InS (indium monosulfide), nanosheet by HSE06@PBE → IP 6.9 eV
Ga₂SeS, nanosheet by r2SCAN meta-GGA (remark: doubtful) → IP 6.4 eV
NiH₂O₂, nanosheet by HSE06 hybrid DFT → IP 3.9 eV
WS₂ (tungsten disulfide), nanosheet, strained +1% along both in-plane axes by HSE06 hybrid DFT → IP 6.3 eV